Calculated properties

Within RPBE//rev-vdW-DF2, adsorbed CH₃CH(CH₃)NCCH₃ → adsorbed CH₃C(CH₃)NCCH₃ + adsorbed H on θ-CuAl₂(101) with Al/Cu termination is found to have a forward barrier Ea,fwd, referenced to the adsorbed reactant of 1.50 eV.

Within LAK on r²SCAN geometries, an In atom (neighbours O at 2.05, 2.15 and 2.18 Å; nearest metal Zn at 2.98 Å; 2.11 Å from the defect) with the most spin in its sphere at an O vacancy holding one H (charge 0; as H on metal; the missing O was bonded to 2 In and 1 Zn; nearest metals In at 2.1 Å, Zn at 2.5 Å, In at 2.5 Å, Zn at 2.6 Å and Zn at 3.7 Å) in a-InGaZnO₄ (low density, 4.75 g/cc) (remark: a learned potential made the glass; this form is never the stable one in HSE06) is found to have a l = 0 component of the spin population in the atom's PAW augmentation sphere of 0.239 electrons, a p-orbital spin population in the atom's PAW sphere of 0.097 electrons and a d-orbital spin population in the atom's PAW sphere of -0.011 electrons.

Antimony on the selenium site in cubic ordered Mg₀.₂₅Zn₀.₇₅Se [P4̄3m, no. 215] (an ordered alloy) was studied in r²SCAN with HSE06 band edges (remark: a further charge may be stable; this method missed its lab check), where its lower limit of the stable charge states equals -1 e.

Within LAK on r²SCAN geometries, a Zn atom (bonded to 5 O at 1.94 to 2.37 Å) in amorphous In-Ga-Zn oxide (In:Ga:Zn = 1:4:1) (defect-free, quenched sample 8) (remark: such values missed their lab check; a learned potential made the glass; the sign means little, as η is near 1) is found to have a nuclear quadrupole coupling constant C_Q of ⁶⁷Zn of -20.3 MHz.

Within DD-r²SCAN, a pair made of cadmium on the gallium site and cadmium on the gallium site in wurtzite gallium nitride (net spin 3 μB at charge +1 and 2 μB at charge 0) (remark: the spin is unsure; from an extrapolated curve; such barriers missed their lab check, and real ones can be far lower) is found to have a classical barrier to hole trapping by the defect in charge state 0, from configuration-coordinate curves of 0.00 eV and a Marcus barrier for hole capture in charge state 0 of 0.00 eV.

Within RPBE//r²SCAN+rVV10, the ligand transfer F* + AlCl(CH3)2 → Cl* + AlF(CH3)2, which hands Cl to a top Pb atom (originally bonded to 7 F) on β-PbF2(111) (1.35 nm² cell) (remark: not checked against measurements; may include a rearrangement of the surface) is found to have a reaction energy from the most strongly bound state found to the separated products of 2.04 eV.

An O atom (bonded to 2 Al at 1.72 to 1.76 Å with an angle of 139°; 3.2 Å from the defect's centre; 1.9 Å into the amorphous Al2O3 from the interface) at a Si dangling bond (backed by three Si) with P in place of the Si (charge 0; 0.7 Å into the Si from the interface) in a stack of Al2O3 on Si(001) was studied in HSE06 ΔSCF (remark: atoms' shifts narrowly missed their lab check; one small model of the interface), where its O 1s BE shift vs. the same atom without the defect equals -0.22 eV.

Within G0W0@ωB97X-D3(BJ)//ωB97X-D3(BJ), gaseous Si(NH2)(OMe) (name: amido(methoxo)silicon) (remark: not checked against measurements) is found to have an electron binding energy of occupied level 9, numbered downward from the highest with degenerate levels taken together of 22.6 eV, an electron binding energy of occupied level 10, numbered downward from the highest with degenerate levels taken together of 26.9 eV and an electron binding energy of occupied level 11, numbered downward from the highest with degenerate levels taken together of 31.1 eV.

Within HISS, interstitial O near the monoclinic ZrO₂(001)/amorphous SiO₂ interface (2.4 Å into the monoclinic ZrO2 from interface 1, bonded to 1 O at charge +2, bonded to 1 Si + 1 Zr at charge -2, Fermi level at the VBM of monoclinic ZrO2, against O2 molecules) (remark: one site in one model; includes a wider rearrangement of the stack; the defect moves or rebonds away from this site; not converged with the cell's size; its depth differs with its charge; not checked against measurements) is found to have a formation energy (q = +2) of -4.54 eV.

fluorine substituting for oxygen in amorphous indium gallium oxide with In:Ga = 1:5 (at an O site originally bonded to Ga at 1.85 Å, Ga at 1.86 Å, In at 2.18 Å) was studied in HSE06 (relaxed in HSE06) (remark: a learned potential made the glass; not checked against measurements; one site in one model), where its Fermi level, counted upwards from the conduction band minimum, at which the ion takes two electrons and parts into a neutral O vacancy and a distant ion (charge +1) equals 0.23 eV.

C_Si at the coincidence-site interface between C54 TiSi₂(001) and wz-AlN(0001̄) terminated by N (one solute atom per 0.79 nm², matched at 4:9 surface cells, rotated by 0.1°, AlN strained by 2.5% and 1.9%, with a the shortest axis and c the longest) was studied in r2SCAN meta-GGA (remark: not checked against measurements; an idealized interface, with no sites tried inside the AlN; a lower, rearranged form isn't counted; the conductor would break within itself first; the fracture surfaces are metastable), where its free-surface segregation energy from its most stable form, off the lattice sites beside an empty Si site, in bulk TiSi2 (negative if bound) (solute on the TiSi2 fracture surface) equals -2.52 eV.

Within r²SCAN with semicore states, an In atom (bonded to 6 O at 2.07 to 2.58 Å) in amorphous In-Zn oxide (In:Zn = 5:1) (defect-free, quenched sample 4) (remark: such values missed their lab check, which had only other elements; a learned potential made the glass) is found to have a ¹¹⁵In quadrupolar coupling constant C_Q of 164 MHz.

Within r²SCAN+rVV10//rev-vdW-DF2, the reaction RuF2* + H* → RuF* + HF* on Al/Ru-terminated RuAl(110) (remark: this method puts whole depositions too far uphill; the slab's lower magnetic state isn't used) is found to have an energy of reaction with all species adsorbed separately of 1.35 eV.

Within r2SCAN meta-GGA, interstitial oxygen in monoclinic zirconium dioxide (net spin 1 μB at charge +1 and 0 μB at charge 0) (remark: one charge is never the lowest (negative U); this method missed its lab check) is found to have an ε(0/+1) − Ev of 0.32 eV and an Ec − ε(0/+1) of 3.83 eV.

Zr(C₂H₄)F₃* → ZrF₃* + C₂H₄* on D0₂₃ ZrAl₃(110) (Al-terminated) was studied in harmonic transition-state theory on rev-vdW-DF2 (remark: this method missed its lab check on barriers; the saddle has no imaginary mode on a rigid slab), where its log10(kf/s⁻¹) at 200 °C equals 1.2, its log10(kf/s⁻¹) at 300 °C equals 3.3, its log10(kf/s⁻¹) at 400 °C equals 4.8 and its log10 of the reverse reaction rate per site in s⁻¹ at unit coverages and 300 °C equals 7.7.

Within r2SCAN meta-GGA, an O atom (bonded to 1 In and 3 Ga; 3.66 Å from the defect) at interstitial H (charge -1; as a hydroxyl; nearest metals Ga at 2.3 Å, In at 2.4 Å, In at 2.5 Å, In at 2.7 Å and In at 2.8 Å) in amorphous indium-gallium oxide (2:1 In:Ga) (remark: not checked against measurements; a learned potential made the glass; it may ionize in a larger cell; metals trap two of the electrons, and in HSE06 such forms are almost never as stable as charge +1; without the cell's charged background, about 0.2 eV higher per unit of positive charge; with the core hole its sign may differ) is found to have a ΔEB(O 1s, initial state) with respect to the pristine-film O average of 0.39 eV and an O 1s binding energy shift in the initial-state approximation, relative to the same atom without the defect of 0.28 eV.

Within HSE06 hybrid DFT, a pair made of lanthanum on the hafnium site and niobium on the hafnium site in monoclinic hafnia (charge +1, spin 1/2, about C1 symmetry, nucleus: La with 7 O at 2.30 to 2.42 Å, part of the defect, 4.38 Å from the atom with the most spin) (remark: the isotropic part lacks core polarization) is found to have a smallest-magnitude principal value of the ¹³⁹La hyperfine tensor of 81.4 MHz, an intermediate-magnitude principal value of the HFC tensor A(¹³⁹La) of 82.1 MHz and a largest-magnitude principal value of the ¹³⁹La hyperfine tensor of 197 MHz.

Within rev-vdW-DF2, SiH3SiHSiH3 adsorbed on Si-terminated NbSi2(10-12) precovered with 6.5 Br per nm² (1.53 nm² cell) (remark: the surface itself rearranges; the layer rearranges into a higher form than its reference, and a lower one may exist; an adsorbed state may be short-lived) is found to have a shortest bond from adsorbate Si to surface Si of 2.38 Å, a longest Si-H bond length in the adsorbate of 1.50 Å and a longest Si-Si bond length in the adsorbate of 2.36 Å.

Within r²SCAN with a full core hole, an O atom (neighbours Zn at 2.05 Å (which has 5 O), Zn at 2.08 Å (4 O), Zn at 2.09 Å (4 O), Zn at 2.11 Å (5 O), Zn at 2.36 Å (6 O)) in amorphous indium-zinc oxide (1:2 In:Zn) (defect-free, quenched sample 3, 1 eV broadening, energy scale calibrated to ZnO's measured peak) (remark: not checked against measurements; a learned potential made the glass) is found to have a σ_peak (O K-edge absorption, 1st of 3 peaks) of 1.45 Mb, an O K-edge XANES peak height (absolute cross section, 2nd of 3 peaks) of 0.65 Mb and an absolute height of the 3rd of 3 oxygen K-edge absorption peaks of 0.38 Mb.

Within optB88-vdW//rev-vdW-DF2, H₂_ad on the Al₃Sc(111) facet terminated by both Al and Sc and already bearing CH₃ at a surface density of 8.6 nm⁻² (1.16 nm² cell) (remark: the same calculation in rev-vdW-DF2 missed its lab check on clean surfaces) is found to have a ΔE_ads (negative for stable adsorption) of -0.09 eV.

Within r2SCAN meta-GGA, Cr on Al's site in InAl3As4 [P-43m] (an ordered alloy) is found to have an unpaired-electron count n_unp at a net charge of +1 of 2, an unpaired-electron count n_unp at a net charge of 0 of 3, an unpaired-electron count n_unp at a net charge of -1 of 4, an unpaired-electron count n_unp at a net charge of -2 of 5, a m_loc(Cr), q = +1, PAW-sphere projection of 2.62 μB and a m_loc(Cr), q = 0, PAW-sphere projection of 3.00 μB.

Al on Si's site next to F on C's site in 4H-SiC [P63mc] (in its lowest form at each charge) was studied in r2SCAN meta-GGA (remark: not checked against measurements), where its ε(0/+2) − Ev equals 1.06 eV, its pressure coefficient of ε(+2/0) − EV equals 2 meV/GPa and its d[EC − ε(+2/0)]/dP equals 0 meV/GPa.

Within PBEsol on rescaled r²SCAN geometries, the substitutional-interstitial Mn-C pair (Mn on the Mo site) in cubic Mo (molybdenum) [Im3̄m, no. 229] (108-site supercell) (remark: not checked against measurements; the functionals find different magnetic states; the interaction reaches far, so further shells and periodic images may matter) is found to have an E_bind for the most energetically favourable geometry found (positive if bound) of 1.028 eV.

Within r²SCAN+rVV10//rev-vdW-DF2, CoCl₂(ads) on (Al,Co)-terminated CoAl(110) with preadsorbed Al (14.3 nm⁻²) (0.91 nm² cell) (remark: the same calculation in rev-vdW-DF2 missed its lab check on clean surfaces; an adsorbed state may be short-lived; it may split as it lands; the slab's lower magnetic state isn't used) is found to have a ΔE_ads (negative for stable adsorption) of -3.81 eV.